Computed values

crystal  space group  functional  calculated energy band gap [eV]
Ga2LaGe2  I4/mmm  LDA  0.00